Calculated properties

Task: estimate the optB88-vdW result for AuBa2Sr in No. 123.
Answer: density of states within about 0.4 eV of the Fermi level 1.061 states/eV per atom

Task: estimate the r2SCAN+rVV10 result for a neutral Ga vacancy (site 3 of 3) in Ga3AlN3P in Pm (32-atom cell, from the pure elements).
Answer: formation energy 2.0 eV